Q³ α-cristobalite SiO$_2$(101) surface (4.9 SiOH nm⁻²), band of the bend of CH bonded to two C and Ir (the highest in wavenumber of 5 such; 3 modes per cell) at the reacting site after the step O-H* + Ir(MeCp)(chd) → O-Ir(chd)* + MeCpH (chd = 1,3-cyclohexadiene), slab model with a cell area of 1.6 nm² by r²SCAN+rVV10 (remark: not checked against measurements; the product may have lower forms) -> IR intensity per cell with the field normal to the surface 3.6 km/mol